Calculated properties

orthorhombic Cs2CdZnSb2 (cesium cadmium zinc antimonide) (#72) | r2SCAN+rVV10 | solar absorptance of an opaque sample: 66 % | T_vis of a 10 nm film: 38 % | width of the hyperbolic region: 0.20 eV | average imaginary part of the interband relative permittivity (800–2500 nm): 1.1
hexagonal LaRh3Zn2 intermetallic (#191) | DFT (r2SCAN) | La 5d partial density of states at the Fermi level per eV per La atom: 0.38 | La 4f partial density of states at the Fermi level per eV per La atom: 0.042 | Rh 4d partial density of states at the Fermi level per eV per Rh atom: 0.64 | Zn 3d partial density of states at the Fermi level per eV per Zn atom: 0.023